Calculated properties

compound; space group; case; functional; remark; structural energy difference ΔE relative to the fcc phase [meV/atom]
hexagonal close-packed Pt; -; -; PET-OMAD-S (machine-learned potential); -; 58.69
hcp Au; P63/mmc, No. 194; started as hcp; PET-MAD-S 1.6 (machine-learned potential); -; 17.57
4H-Ag; P63/mmc, No. 194; started as P63/mmc; LDA; doubtful: it includes the strain energy of another functional's geometry; 3.26
Ni; Cmcm; -; EAM (force field); -; 251.8
Pd; I4/mmm, No. 139; -; MEAM (force field); -; 77.43
hcp Ir; P63/mmc; -; GFN1-xTB (tight binding); -; 65.96
Cu; Im-3m; -; MEAM (force field); -; 81.35
Ce; P63/mmc, No. 194; -; PBEsol; -; 86.39